Calculations on a C atom (in C4F5; bonded to 2 C and F; C-C 1.33 to 1.43 Å, C-F 1.37 Å) of reacted hexafluorobutadiene (split into C4F5 (on N) and F (on Si)) on amorphous Si3N4 bearing 4.3 NH2 groups and 4.3 NH groups per square nanometer (adsorbate coverage of 0.86 per nm²) with HSE06 ΔSCF on r2SCAN+rVV10 geometries (remark: not checked against measurements; one small patch, and a learned potential made the glass; the surface is metastable, as it has a lower form; other products may be lower; less sure, as electrons probably drifted into a level that the hole pulls down) yield a core-level C 1s binding-energy shift (relative to C bonded to 2 C and F in gaseous C4F6) of -2.65 eV.
With r2SCAN ΔSCF on r2SCAN+rVV10 geometries, we obtain for a C atom (in a molecule with no bond to the surface; bonded to 2 H, N and C; one of 4 alike) of intact adsorbed SiH2(NEt2)2 on non-crystalline SiO2 carrying 4.1 Si-CH3 terminations per nm² of surface (adsorbate coverage of 0.69 per nm²) (remark: not checked against measurements; one small patch, and a learned potential made the glass) a core-level C 1s binding-energy shift (relative to C bonded to 2 H, N and C in gaseous SiH2(NEt2)2) of -1.12 eV, an initial-state part of the C 1s shift (relative to C bonded to 2 H, N and C in gaseous SiH2(NEt2)2) of -0.26 eV and a final-state (screening) part of the C 1s shift (relative to C bonded to 2 H, N and C in gaseous SiH2(NEt2)2) of -0.86 eV.
With r2SCAN ΔSCF on r2SCAN+rVV10 geometries, we obtain for a C atom (in C12H31N4W; bonded to N and 3 C; one of 2 alike) of reacted W(NtBu)2(NMe2)2 (turned into C12H31N4W (with H from the slab, on O)) on amorphous Al2O3 with a surface OH density of 7.2 nm⁻² (adsorbate coverage of 0.45 per nm²) (remark: not checked against measurements; one small patch, and a learned potential made the glass; the surface is metastable, as it has a lower form; other products may be lower) a core-level C 1s binding-energy shift (relative to C bonded to N and 3 C in gaseous W(NtBu)2(NMe2)2) of 0.38 eV, an initial-state part of the C 1s shift (relative to C bonded to N and 3 C in gaseous W(NtBu)2(NMe2)2) of 0.86 eV and a final-state (screening) part of the C 1s shift (relative to C bonded to N and 3 C in gaseous W(NtBu)2(NMe2)2) of -0.48 eV.
With HSE06 ΔSCF on r2SCAN+rVV10 geometries, we obtain for a C atom (in C9H24HfN3; bonded to 2 H, N and C; one of 3 alike) of the adsorbed product of the step Hf(NEtMe)4 → Hf(NEtMe)3* + NEtMe* on bare, unpassivated (-111) surface of the monoclinic polymorph of HfO2 (adsorbate coverage of 0.76 per nm²) (remark: not checked against measurements; the product may have lower forms) a C 1s core-level shift with respect to C bound to 2 H, N and C in gaseous TEMAH of 0.16 eV.
With PBEsol ΔSCF on r2SCAN+rVV10 geometries, we obtain for a C atom (in C5H3F6O2; bonded to H and 2 C) of reacted hexafluoroacetylacetone (enol) (turned into C5H3F6O2 (with H from the slab, on Si)) on Si(100)-(2×1) with two H atoms per dimer, one at each end (adsorbate coverage of 0.85 per nm²) (remark: not checked against measurements; other products may be lower) a C 1s core-level shift relative to C bonded to H and 2 C in gas-phase Hhfac of -2.34 eV.
Calculations on a C atom (in C10H24N3W; bonded to 3 H and C; one of 6 alike) of reacted W(NtBu)2(NMe2)2 (split into C10H24N3W (on Ru) and C2H6N (on Ru)) on bare Ru(0001) (coverage 0.63 per nm²) with PBEsol ΔSCF on r2SCAN+rVV10 geometries (remark: not checked against measurements; other products may be lower; a charge-transfer final state, so the main line may lie higher) yield a core-level C 1s binding-energy shift (relative to C bonded to 3 H and C in gaseous W(NtBu)2(NMe2)2, after adding the adsorbate-free surface's work function) of 0.30 eV.
With r2SCAN ΔSCF on r2SCAN+rVV10 geometries, we obtain for a C atom (in C8H10O2Ru; bonded to 3 C and Ru; one of 2 alike) of reacted tricarbonyl(2,3-dimethylbutadiene)ruthenium (split into C8H10O2Ru (on W) and CO (on W)) on clean W(110) (adsorbate coverage of 0.88 per nm²) (remark: not checked against measurements; other products may be lower; a charge-transfer final state, so the main line may lie higher) a core-level C 1s binding-energy shift (relative to C bonded to 3 C and Ru in gaseous Ru(dmbd)(CO)3, after adding the adsorbate-free surface's work function) of -1.34 eV and a final-state (screening) part of the C 1s shift (relative to C bonded to 3 C and Ru in gaseous Ru(dmbd)(CO)3, after adding the adsorbate-free surface's work function) of -1.92 eV.
With PBEsol ΔSCF on r2SCAN+rVV10 geometries, we obtain for a C atom (in C2H7NSi; bonded to 3 H and N; one of 2 alike) of reacted SiH3(NMe2) (split into C2H7NSi (on Al and Ru) and 2 × H (on Ru)) on bare RuAl (110) substrate (adsorbate coverage of 1.00 per nm²) (remark: not checked against measurements; other products may be lower) a core-level C 1s binding-energy shift (relative to C bonded to 3 H and N in gaseous SiH3(NMe2), after adding the adsorbate-free surface's work function) of -1.51 eV.
Calculations on a C atom (bonded to 3 H and C; one of 2 alike) of intact adsorbed tricarbonyl(2,3-dimethylbutadiene)ruthenium on bare Mo(110) (coverage 0.89 per nm²) with r2SCAN ΔSCF on r2SCAN+rVV10 geometries (remark: not checked against measurements; at best metastable, as a reacted form is lower; a charge-transfer final state, so the main line may lie higher) yield a core-level C 1s binding-energy shift (relative to C bonded to 3 H and C in gaseous Ru(dmbd)(CO)3, after adding the adsorbate-free surface's work function) of -1.21 eV and a final-state (screening) part of the C 1s shift (relative to C bonded to 3 H and C in gaseous Ru(dmbd)(CO)3, after adding the adsorbate-free surface's work function) of -1.50 eV.
Calculations on a C atom (bonded to H and 2 C) of intact adsorbed MgCp2 on clean Rh(111) (adsorbate coverage of 1.01 per nm²) with PBEsol ΔSCF on r2SCAN+rVV10 geometries (remark: not checked against measurements; partly dissociated, with a bond stretched by over 18%; at best metastable, as a reacted form is lower) yield a core-level C 1s binding-energy shift (relative to C bonded to H, 2 C and Mg in gaseous MgCp2, after adding the adsorbate-free surface's work function) of -0.78 eV.
With PBEsol ΔSCF on r2SCAN+rVV10 geometries, we obtain for a C atom (bonded to 3 H and Pt; C-Pt 2.11 Å) of intact adsorbed Pt(MeCp)Me3 on bare NiSi(010), in the setting Pnma, whose b is the shortest axis (coverage 0.89 per nm²) (remark: not checked against measurements; the thin slab distorts; the surface is metastable, as it has a lower form; partly dissociated, with a bond stretched by over 18%; at best metastable, as a reacted form is lower; a charge-transfer final state, so the main line may lie higher) a C 1s binding energy shift relative to C bonded to 3 H and Pt in gas-phase MeCpPtMe3, with the work function of the adsorbate-free surface added of -1.42 eV.
Calculations on a C atom (in C5HF6O2; bonded to O and 2 C; one of 2 alike) of reacted hexafluoroacetylacetone (enol) (split into C5HF6O2 (on In and Zn) and H (on O)) on bare amorphous InGaZnO4 (coverage 0.86 per nm²) with PBEsol ΔSCF on r2SCAN+rVV10 geometries (remark: not checked against measurements; one small patch, and a learned potential made the glass; other products may be lower; less sure, as electrons probably drifted into a level that the hole pulls down) yield a ΔE_B(C 1s) vs. C bonded to O and 2 C in Hhfac(g) (heavy-neighbor distances 1.23, 1.43 and 1.54 Å) of -1.18 eV.
Calculations on a C atom (in C7H18NSi, which has no bond to the surface; bonded to 2 H, N and C; one of 2 alike) of reacted trimethyl(pyrrolidino)silane (turned into C7H18NSi (with H from the slab, with no bond to the surface)) on TiN(111) covered by 2/3 ML O + 1/3 ML OH, both on the N sites that continue the bulk lattice (adsorbate coverage of 1.08 per nm²) with PBEsol ΔSCF on r2SCAN+rVV10 geometries (remark: not checked against measurements; an idealized termination; other products may be lower; the hole is probably overscreened in this small cell; a charge-transfer final state, so the main line may lie higher) yield a core-level C 1s binding-energy shift (relative to C bonded to 2 H, N and C in gaseous SiMe3(NC4H8), after adding the adsorbate-free surface's work function) of -0.04 eV.
With PBEsol ΔSCF on r2SCAN+rVV10 geometries, we obtain for a C atom (bonded to 3 H and C) of intact adsorbed EtCOOH on bare Cu(111) (coverage 1.14 per nm²) (remark: not checked against measurements; the hole is probably overscreened in this small cell; a charge-transfer final state, so the main line may lie higher) a binding-energy shift of the C 1s photoelectron peak, vacuum-referenced by adding the adsorbate-free surface's work function, relative to C attached to 3 H and one C in gas-phase propanoic acid of -0.20 eV.
With PBEsol ΔSCF on r2SCAN+rVV10 geometries, we obtain for a C atom (in C6H18HfN3; bonded to 3 H and N; C-N 1.47 Å; one of 5 alike) of the adsorbed product of the step Hf(NMe2)4 → Hf(NMe2)3* + NMe2* on clean Ir(111) (adsorbate coverage of 0.98 per nm²) (remark: not checked against measurements; the product may have lower forms) a work-function-corrected C 1s BE shift (adsorbate-free surface Φ added) relative to C bonded to 3 H and N in gas-phase TDMAHf of -0.09 eV.
With r2SCAN ΔSCF on r2SCAN+rVV10 geometries, we obtain for a C atom (bonded to H, 2 C and Ru; one of 4 alike) of intact adsorbed RuCp2 on clean C54 TiSi2(001) surface (adsorbate coverage of 0.64 per nm²) (remark: not checked against measurements; the thin slab distorts; the surface is metastable, as it has a lower form; partly dissociated, with a bond stretched by over 18%) a C 1s core-level shift relative to C bonded to H, 2 C and Ru in gas-phase RuCp2 (adsorbate-free surface's work function added) of -1.46 eV, an initial-state part of the C 1s shift (relative to C bonded to H, 2 C and Ru in gaseous RuCp2, after adding the adsorbate-free surface's work function) of 0.72 eV and a final-state (screening) part of the C 1s shift (relative to C bonded to H, 2 C and Ru in gaseous RuCp2, after adding the adsorbate-free surface's work function) of -2.18 eV.
With r2SCAN ΔSCF on r2SCAN+rVV10 geometries, we obtain for a C atom (in C3H9AlNO; bonded to 3 H and C; one of 2 alike) of the adsorbed product of the step N-AlMe(OiPr)* + NH3 → N-Al(NH2)(OiPr)* + CH4 (earlier: AlMe2(OiPr) monomer binds at N-H and loses Me as CH4) on (10-10)-oriented AlN whose outermost Al atoms each carry one NH2 and whose outermost N atoms each carry one H (adsorbate coverage of 1.08 per nm²) (remark: not checked against measurements; the product may have lower forms) a C 1s binding energy shift relative to C bonded to 3 H and C in gas-phase AlMe2(OiPr) of -0.93 eV, an initial-state part of the C 1s shift (relative to C bonded to 3 H and C in gaseous AlMe2(OiPr)) of 0.15 eV and a final-state (screening) part of the C 1s shift (relative to C bonded to 3 H and C in gaseous AlMe2(OiPr)) of -1.08 eV.
With r2SCAN ΔSCF on r2SCAN+rVV10 geometries, we obtain for a C atom (in C2H6ClSi; bonded to 3 H and Si; one of 2 alike) of reacted SiMe2Cl2 (split into C2H6ClSi (on Al and Ni) and Cl (on Al and Ni)) on bare NiAl(110) (coverage 1.08 per nm²) (remark: not checked against measurements; other products may be lower) a core-level C 1s binding-energy shift (relative to C bonded to 3 H and Si in gaseous SiMe2Cl2, after adding the adsorbate-free surface's work function) of -1.94 eV, an initial-state part of the C 1s shift (relative to C bonded to 3 H and Si in gaseous SiMe2Cl2, after adding the adsorbate-free surface's work function) of 0.15 eV and a final-state (screening) part of the C 1s shift (relative to C bonded to 3 H and Si in gaseous SiMe2Cl2, after adding the adsorbate-free surface's work function) of -2.09 eV.
Calculations on a C atom (bonded to 3 H and O) of intact adsorbed MeOH on (-111)-oriented monoclinic ZrO2 after surface hydroxylation (4.5 × 10¹⁴ OH/cm² in bridging sites) (adsorbate coverage of 0.75 per nm²) with r2SCAN ΔSCF on r2SCAN+rVV10 geometries (remark: not checked against measurements; a bond of the surface opens) yield a C 1s ΔBE vs. C bonded to 3 H and O in MeOH gas of -1.24 eV, an initial-state part of the C 1s shift (relative to C bonded to 3 H and O in gaseous MeOH) of 0.38 eV and a final-state (screening) part of the C 1s shift (relative to C bonded to 3 H and O in gaseous MeOH) of -1.62 eV.